Calculated properties

gaseous CH3CClCH3
functional: ωB97M-V//ωB97X-D3(BJ)
remark: not checked against measurements
adiabatic ionisation energy: 7.11 eV

Au + Bi system (two neutral atoms in free space), lowest electronic state found, relative to the separate atoms
functional: scalar-relativistic r²SCAN
remark: not checked against measurements
interatomic potential energy U(r) at r = 1 Å: 411.0 eV
interatomic potential energy U(r) at r = 1.1 Å: 264.1 eV

cubic indium monophosphide (F4̄3m, no. 216), under a constant hydrostatic pressure of 4 GPa, in shear on (111) along [11-2], other stresses relaxed, stress and strain counted from the hydrostatic state
functional: RPBE
true shear stress at a shear strain of 21%: 3.18 GPa
true shear stress at a shear strain of 24.5%: 3.40 GPa
true shear stress at a shear strain of 28%: 3.56 GPa
true shear stress at a shear strain of 31.5%: 3.64 GPa
true shear stress at a shear strain of 35%: 3.64 GPa
true shear stress at a shear strain of 38.5%: 3.52 GPa

Cu2O(100) with 5.6 bridging OH per nm² (a model of copper's native oxide), reaction C6H11* + H2O → C6H12O + H* at a full inhibitor layer of 3-hexyne (bound by hexyne + H* → C6H11*; 2.8 per nm²), 1.43 nm² cell, gas at 10 Pa
functional: transition-state theory on r²SCAN+rVV10
remark: this method missed its lab check on layers' densities and losses; a higher saddle may lie on the way; with estimated vibrations
log10 of the prefactor of the reaction from the adsorbed state in s⁻¹ at 250 °C: 12.0
common logarithm of the forward reaction rate coefficient (per second, from the adsorbed state) at 250 °C: -7.0

180° domain wall on the (101̄0) plane in wurtzite CuBr, the zigzag inversion boundary IDB*, at +3% biaxial strain across the polar axis
functional: r²SCAN+rVV10
⟨d(Cu)⟩ in the domain interior: 2.458 Å
average copper bond length at the domain wall: 2.465 Å
Cu mean bond length (moving domain wall, transition state): 2.464 Å

hydroxylated (0001) slab of wurtzite ZnO (bridging OH: 5.6 nm⁻²), surface O atom (bonded to H and 3 Zn; level with the adsorbate-free surface's top heavy atom) beside the adsorbed product of the step OH* + EtSH → SEt* + H2O, coverage 0.92 per nm²
functional: r²SCAN+rVV10
remark: the slab has an unscreened polarization field; the product may have lower forms
O–H bond length: 0.96 Å
distance from O to its nearest bonded Zn neighbour: 2.03 Å
maximum bond distance r_max(O–Zn): 2.23 Å

the reaction MoO2I2* → MoO2I* + I* on Mo(110) precovered with 10.7 O per nm², 1.12 nm² cell
functional: rev-vdW-DF2
remark: this method missed its lab check on clean surfaces' barriers; the layer rearranges into a higher form than its reference, and a lower one may exist; it may split as it lands; the layer has a lower arrangement that the search missed; the barrier may be far too high, as the path may not begin at the reactant's lowest pose; no saddle was found on the path
E_max(proposed path) − E(adsorbed reactant): 0.42 eV

cubic titanium(III) nitride (Fm3̄m, no. 225), interstitial Ar diffusion, at rest Ar takes a site of N and pushes that atom out, at the highest saddle for diffusion in three dimensions, Ar next to 4 N and 4 Ti, host N displaced off the lattice sites
functional: r2SCAN meta-GGA
energy ħω of the lower of the two Ar modes transverse to the diffusion path (frozen lattice): 55 meV
higher vibrational energy ħω of Ar perpendicular to the migration path (host atoms fixed): 55 meV

gaseous CoI(CO)3⁺, cation of: tricarbonyliodocobalt
functional: ωB97M-V//ωB97X-D3(BJ)
remark: a ground state's spin is unsure
multiplicity of the most stable spin state: 2

amorphous InGaZnO4 of low density (5.53 g/cm³), O atom (bonded to 1 Ga and 3 Zn; 3.64 Å from the defect) at an O vacancy holding one H (charge +1; as H on metal; the missing O was bonded to 1 Ga and 2 Zn; nearest metals Zn at 2.1 Å, Ga at 2.2 Å, Zn at 2.5 Å, Zn at 3.3 Å and Ga at 3.8 Å)
functional: HSE06 on r²SCAN geometries
remark: such values missed their lab check; a learned potential made the glass; includes a lasting rearrangement of the glass
¹⁷O quadrupole coupling C_Q (eQV_zz/h): 2.16 MHz

a-In-Ga-Zn-O (In:Ga:Zn = 2:1:2) containing an H_i defect
functional: DD-PBE0
remark: a learned potential made the glass; not checked against measurements
site-to-site standard deviation of the charge transition level ε(+1/-1) with the -1 state restricted to the hydride: 0.18 eV

adlayer of ScCp on Al/Sc-terminated Al3Sc(111), 1.16 nm² cell
functional: rev-vdW-DF2
remark: not checked against measurements
integral formation energy per adsorbate at 0.9 nm⁻², Sc(s)/CH₄(g)/H₂(g) references: 3.57 eV
integral formation energy per adsorbate at 1.7 nm⁻², Sc(s)/CH₄(g)/H₂(g) references: 3.55 eV
integral formation energy per adsorbate at 2.6 nm⁻², Sc(s)/CH₄(g)/H₂(g) references: 3.57 eV
integral formation energy per adsorbate at 3.4 nm⁻², Sc(s)/CH₄(g)/H₂(g) references: 3.58 eV
integral formation energy per adsorbate at 4.3 nm⁻², Sc(s)/CH₄(g)/H₂(g) references: 3.86 eV
integral formation energy per adsorbate at 5.2 nm⁻², Sc(s)/CH₄(g)/H₂(g) references: 4.09 eV

wurtzite aluminium nitride (P6₃mc, no. 186), interstitial Fe atom, neutral, 2 unpaired electrons
functional: PBEsol (partly with r²SCAN force constants) + T-matrix
remark: not checked against measurements; leaves out scattering by the defect's spin or reorientation
phonon frequency at the scattering resonance: 3.4 THz

tetragonal (P42/nmc) ZrO2 with Y on 6.25% of the cation sites, Sc on 6.25% of the cation sites and compensating vacancies on 3.12% of the O sites, stress-free, one quasi-random Zr28Y2Sc2O62 cell
functional: DFT (PBEsol)
remark: not checked against measurements
min(a_pc, b_pc, c_pc): 5.090 Å
intermediate pseudo-cubic cell parameter: 5.099 Å
largest pseudocubic lattice parameter: 5.123 Å

gas-phase reaction LaCp2(OSiMe3) → LaCp2 + OSiMe3
functional: a collision-limit estimate on r²SCAN-D4//PBE0-D3(BJ)
remark: not checked against measurements
upper bound on log10(k∞/s⁻¹) at 200 °C: -39.5
upper bound on log10(k∞/s⁻¹) at 300 °C: -29.4
upper bound on log10(k∞/s⁻¹) at 400 °C: -22.3

the reaction CoCl* + H* → Co* + HCl* on Si-terminated CoSi2(111)
functional: harmonic transition-state theory on RPBE//rev-vdW-DF2
log10 k_fwd (s⁻¹ per site, unit coverages) at 200 °C: 1.2
log10 k_fwd (s⁻¹ per site, unit coverages) at 300 °C: 3.4
log10 k_fwd (s⁻¹ per site, unit coverages) at 400 °C: 5.0
log10 of the reverse rate constant in s⁻¹ at 300 °C, per site at unit coverages: 9.4

a-SiO₂ (4.1 OH/nm²), F atom (bonded to B; one of 2 alike) of intact adsorbed BF3, coverage 0.69 per nm²
functional: HSE06 ΔSCF on r²SCAN+rVV10 geometries
remark: not checked against measurements; one small patch, and a learned potential made the glass; the surface is metastable, as it has a lower form; at best metastable, as a reacted form is lower
F 1s binding energy shift relative to F bonded to B in gas-phase BF₃: -2.58 eV

monoclinic hafnium(IV) oxide (P2₁/c, no. 14), substitutional Sr impurity at the Hf site
functional: DD-RSH-CAM
most positive thermodynamically stable charge state: 2 e
lowest stable net charge: -2 e

clean (110) surface of NiAl, surface Ni atom (bonded to H, 6 Al and 4 Ni; 0.2 Å below the adsorbate-free surface's top heavy atom) beside reacted B2H6 (split into B2H5 (on Al and Ni) and H (on Ni)), coverage 1.08 per nm²
functional: r²SCAN on r²SCAN+rVV10 geometries
remark: other products may be lower
ground-state partial charge on Ni from Bader analysis: -1.44 e
Bader charge on Ni in the core-hole state, including the charge of the hole: -0.68 e

gas-phase reaction Sn(OEt)4 → Sn(OEt)3 + OEt
functional: a collision-limit estimate on CCSD(T)//PBE0-D3(BJ)
remark: not checked against measurements
upper bound on log10(k∞/s⁻¹) at 200 °C: -14.9
upper bound on log10(k∞/s⁻¹) at 300 °C: -8.5
upper bound on log10(k∞/s⁻¹) at 400 °C: -4.1

AlH(CH₃)₂* dissociation to AlH(CH₃)* + CH₃* on Al₃Ta(110)-Al
functional: rev-vdW-DF2
r(Al···C) of the scissile bond in the transition structure: 3.59 Å
abs(ν_imag) at the TS, rigid slab: 34 cm-1
transition-state net Bader charge of the adsorbate: -1.14 e
E_ZPE(TS) − E_ZPE(IS): -0.05 eV

[W(OH)₅(H₂O)]− in water, distorted octahedral, triplet
functional: ωB97M-V/SMD//B3LYP-D4 with no outer waters
IAO partial charge of W: 1.71 e
average OH ligand charge (IAO): -0.57 e
IAO fragment charge of coordinated H2O: 0.14 e
intrinsic atomic orbital (IAO) charge of the most positive hydrogen: 0.431 e
W spin population: 1.84

diamond-cubic germanium (Fd3̄m, no. 227), complex of a substitutional B impurity and an interstitial H atom, in its lowest form at each charge
functional: DD-r²SCAN
defect relaxation volume for q = 0: -9.8 Å3
dE_f/dε for biaxial strain in the (001) plane, tension positive, q = 0: 59 meV/%
dE_f/dε for uniaxial stress ∥ [110] (ε > 0 in tension, q = 0, min. over orientations): 10 meV/%
strain derivative of the defect formation energy for uniaxial stress along [110] (tensile strain positive), charge state 0, maximum over defect orientations: 47 meV/%

one N atom replacing one O atom in amorphous In-Ga oxide (In:Ga atomic ratio 3:1), charge -1, as a nitride ion, with N bonded to In at 2.06 Å, In at 2.09 Å, In at 2.11 Å
functional: r2SCAN meta-GGA
remark: a learned potential made the glass; in a larger cell the conduction band may take its electrons
highest harmonic wavenumber of the defect with the host atoms frozen: 662 cm-1
net Bader charge of that nitrogen atom: -1.45 e